First-principles data

r²SCAN on r²SCAN+rVV10 geometries gives a surface Hf atom (bonded to 5 O and F, and to N of the adsorbate; 3.4 Å below the adsorbate-free surface's top heavy atom) beside intact adsorbed trisilylamine on amorphous HfO2 surface at a coverage of 6.7 F atoms per nm² (coverage 0.84 per nm²) (remark: one small patch, and a learned potential made the glass; the surface is metastable, as it has a lower form) a Bader charge of Hf (ground state) of 2.64 e and a Bader charge of Hf (with the core hole, counting its charge) of 2.78 e.